Computed values

When the neutral Vac_C defect in V₃SiC (Pnma) (40-atom cell) is calculated with LDA, the D(E) averaged from about 0.4 eV below to about 0.4 eV above EF is 0.662 states/eV per atom.
When Cd2Si2P3As (C2) is calculated with PET-MAD-S 1.6 (machine-learned potential), the bulk modulus B0 is 74 GPa.
We ran r2SCAN on Al substituting for Zn (site 5 of 6) in Zn8SeTe7 (Pmm2) (1 in 16) and found that its cell parameter a is 4.321 Å, its lattice parameter b is 8.611 Å, its cell length c is 12.12 Å, its doped-site bond distance d_avg, averaged over the 4 nearest neighbours is 2.652 Å and its atomic volume change ΔΩ/Ω0 is 1.319 %.
We ran r2SCAN on the neutral V_In defect in Hf₆PtIn₂ (P-62m) (27-atom cell) and found that its average outward movement of the atoms coordinating the defect site is -0.133 Å and its largest atomic shift in the host crystal is 0.418 Å.
We ran rMS-RPBEl on the (010) surface of TiRu3P2 (Pmc21) (20.4 Å film) and found that its workfunction is 3.8 eV.
We ran r²SCAN+D3(BJ) on the (100) surface of NaAlSi (P4/nmm) (6.2 Å film) (remark: doubtful: it includes the strain energy of another functional's geometry) and found that its surface energy is 0.9 J/m^2.
We ran HSE06 on the (101) surface of CuAl₅ (P4/mmm) (5.4 Å film) and found that its D(E) averaged from about 0.2 eV below to about 0.2 eV above EF is 0.360 states/eV per atom.
When the Ga_B defect in Fe₂Rh₆B (Fm-3m) (1 in 4) is calculated with r2SCAN, the ΔE_sub is 4.5 eV.
We ran PET-OMat-S (machine-learned potential) on the neutral V_Na defect in CsRbNa₂S₂ (P4mm) (48-atom cell, from the pure elements) and found that its E_form is 1.5 eV.
We ran SOGGA on a sheet of Ca2MnI6 (P-31m) (2 layers) and found that its EA is 3.9 eV.
When Ni substituting for Fe in RbFeS2 (Immm) (1 in 8) is calculated with PBEsol, the ΔE_sub is 1.0 eV.
We ran PET-MAD-S 1.6 (machine-learned potential) on the neutral Ru_Ga defect in RuGa (P4/mmm) (under -1.5% of biaxial strain in the (001) plane, 32-atom cell, Ga-rich) and found that its E_form is 2.4 eV.
When the (010) surface of Na2Li2NpO5 (Cm) (6.7 Å film) is calculated with PBEsol+U, the magnetic moment is 0.1 μB per atom.
When Zr₄Ta₂NiGe₂ (Amm2) is calculated with OFR2 (remark: doubtful: it includes the strain energy of another functional's geometry), the formation energy is -0.4 eV atom⁻¹.
We ran PBEsol on Si substituting for Al in Sc3Zn8Al (R3m) (1 in 4) and found that its D(E) averaged from about 0.4 eV below to about 0.4 eV above EF is 0.618 states/eV per atom.
When AlBiS₂ (P2/c) is calculated with PBEsol, the formation energy is -0.8 eV atom⁻¹.
We ran HSE06 on the (001) surface of BaNCOI (Pnma) (17.7 Å film) and found that its calculated smallest direct gap is 4.988 eV.
We ran PBEsol on the (10-10) surface of Hf3AuCu2Zn3 (P-62m) (12.0 Å film) and found that its workfunction is 4.0 eV.
When WMo2Se3Te3 (Cm) is calculated with r²SCAN+D3(BJ) (remark: doubtful), the electron effective mass m* is 0.56 mₑ.
When the Bi_Ti defect (8-fold site) in Ti₅Sn₃ (P6₃/mcm) (1 in 20) is calculated with PBEsol, the ΔE_sub is 3.1 eV.
When TaNbCo₃Al₃ (P4mm) is calculated with r2SCAN, the D(E) averaged from about 0.4 eV below to about 0.4 eV above EF is 0.610 states/eV per atom, the spin polarisation near the Fermi level is -8.69 % and the highest spin moment of any atom is 1.394 Bohr magnetons.
We ran TASK on the (010) surface of PbSnSTe (P2₁/m) (8.6 Å film) and found that its EA is 2.8 eV.
We ran PBEsol+D3 on BaLaNO (R3m) (remark: doubtful: it includes the strain energy of another functional's geometry) and found that its formation energy is -2.0 eV atom⁻¹.
When the (11-20) surface of ordered Hg₀.₄Zn₀.₆Te (R3m) (8.8 Å film) is calculated with r²SCAN+D3(BJ) (remark: doubtful: it includes the strain energy of another functional's geometry), the surface energy is 0.3 J/m^2.
We ran PBEsol on Ti substituting for Pu (6-fold site) in Pu5Os3 (C2/c) (1 in 20) and found that its D(E) averaged from about 0.4 eV below to about 0.4 eV above EF is 2.732 states/eV per atom, its spin polarisation near the Fermi level is 74.54 %, its total magnetization of the cell is 91.27 Bohr magnetons and its highest spin moment of any atom is 4.571 Bohr magnetons.
We ran r2SCAN on the Al_Ni defect (next to 4 Co, 4 Ir and 4 Ni) in MoIrCo₃Ni₃ (P-4m2) (1 in 12) (remark: doubtful: it includes the strain energy of another functional's geometry) and found that its ΔE_sub is -1.5 eV.
We ran PBEsol on Sb substituting for Au in A15 V3Au (Pm-3n) (25% Sb) and found that its D(E) averaged from about 0.4 eV below to about 0.4 eV above EF is 1.234 states/eV per atom.
We ran PBEsol on FeRu₂Ir₈ (Cm) (remark: not the ground state) and found that its volume is 14 Å³/atom.
When the (11-20) surface of Sr₂Ni₃ (P-3m1) (8.1 Å film) is calculated with HSE06, the workfunction is 2.7 eV.
When PdAsO₄ (I4₁md) is calculated with PBEsol+DMFT, the calculated band-gap energy is 0.0 eV.
We ran LDA on the (100) surface of RbNaSe (P4/nmm) (12.0 Å film) and found that its VBM depth below vacuum is 3.9 eV.
We ran PET-MAD-S 1.6 (machine-learned potential) on Ga substituting for Si (6-fold site) in BaAu6Si8 (R-3) (1 in 16) and found that its ΔE_sub is 0.0 eV.